{"formula": "TbMnSi", "sg": "P4/nmm", "xc": "r2SCAN meta-GGA", "shear modulus [GPa]": 64, "Young's modulus E [GPa]": 153}
{"formula": "Mg2Cr3N5", "sg": "P63/mmc", "xc": "r2SCAN meta-GGA", "shear modulus [GPa]": 171, "Young's modulus E [GPa]": 408}
{"formula": "Ba2V2O7", "sg": "P-1", "xc": "r2SCAN meta-GGA", "shear modulus [GPa]": 21, "Young's modulus E [GPa]": 56}
{"formula": "MgAl2SiN4", "sg": "I-42m", "xc": "r2SCAN meta-GGA", "shear modulus [GPa]": 120, "Young's modulus E [GPa]": 301}
{"formula": "Co2VIn", "sg": "Fm-3m", "xc": "r2SCAN meta-GGA", "shear modulus [GPa]": 82, "Young's modulus E [GPa]": 211}
{"formula": "ordered IrSn1.5Ge0.5", "sg": "R3m", "xc": "r2SCAN meta-GGA", "shear modulus [GPa]": 25.9, "Young's modulus E [GPa]": 73}
{"formula": "Ni2IrPt2", "sg": "R-3m", "xc": "r2SCAN meta-GGA", "shear modulus [GPa]": 109, "Young's modulus E [GPa]": 284}
{"formula": "Na3ScCl6", "sg": "P1", "xc": "r2SCAN+rVV10", "shear modulus [GPa]": 10, "Young's modulus E [GPa]": 26}